Calculated properties

When AlB2-type beryllium diboride is calculated with DFT (r2SCAN), the atomic volume is 7 Å3/atom.